crystal	space group	system	theory	highest power factor normalised by the relaxation time at 300 K [×10¹⁰ W/(m K² s)]	highest power factor normalised by the relaxation time at 600 K [×10¹⁰ W/(m K² s)]	highest power factor normalised by the relaxation time at 900 K [×10¹⁰ W/(m K² s)]
chalcopyrite InGaP2	I-42d	holes	HSE06+SOC	13	41	74